Simulation summary

HgTiN₂ (mercury titanium nitride) (P3m1, #156), (112̄0) slab, slab thickness = 3.4 Å by PBE → electron affinity 2.84 eV